Q: What does r²SCAN give for Sn3SiGe4 (P-43m)?
A: The formation energy from the elements is 0.06 eV per atom.

Task: estimate the GGA-PBEsol result for PdCoGaAl (P4mm).
Answer: formation energy from the elements -0.60 eV per atom

Q: What does SCAN give for Ba2CaSn3O9 (P-3m1) (remark: doubtful: it includes the strain energy of another functional's geometry)?
A: The formation energy from the elements is -2.48 eV per atom.

Q: What does MACE-MPA-0 (machine-learned potential) give for NiCu2Al3 (P-3m1)?
A: The formation energy from the elements is -0.35 eV per atom.